{"compound": "trigonal Hf2MoN3", "space_group": "P-3m1, trigonal", "system": "(0001)-plane biaxial strain: +1.2%", "method": "PET-OMAD-S (machine-learned potential)", "strain-induced change in total energy [meV per atom]": 4.941, "mean in-plane stress (negative in compression) [GPa]": 5.914}